Q: What does DFT (r2SCAN) give for kutnohorite CaMn(CO₃)₂?
A: The magnetic moment is 0.00 μB/atom.

Task: estimate the DFT (r2SCAN) result for tetragonal BaCu₉Ge₄ [I4/mcm, no. 140].
Answer: crystallographic density Dx 8.10 g/cm³, formation energy with respect to competing phases -15 meV/atom, cohesive energy 3.92 eV atom⁻¹ and Fermi-level density of states 0.18 per eV per atom

Q: What does DFT (r2SCAN) give for cubic VGe [P2₁3, no. 198]?
A: The crystallographic density Dx is 7.23 g/cm³, the formation energy with respect to competing phases is 75 meV/atom, the cohesive energy is 4.54 eV atom⁻¹ and the Fermi-level density of states is 0.46 per eV per atom.

Task: estimate the DFT (r2SCAN) result for monoclinic Al₂Ge₂O₇ [C2/c, no. 15].
Answer: calculated energy band gap 4.33 eV

Task: estimate the DFT (r2SCAN) result for orthorhombic Cs₂ZnTe₂ [Ibam, no. 72].
Answer: bulk elastic modulus 16 GPa

Q: What does DFT (r2SCAN) give for hexagonal LaMg₄Cu [P6̄2m, no. 189]?
A: The ΔHf is -0.13 eV atom⁻¹.

Q: What does r2SCAN+D4 give for trigonal ZrNb₂Te₆ [P3̄1m, no. 162] (non-spin-polarized)?
A: The volume is 28.4 Å³ per atom.

Q: What does DFT (r2SCAN) give for the (001) surface of ScZr2Bi [I-4]?
A: The workfunction is 3.53 eV.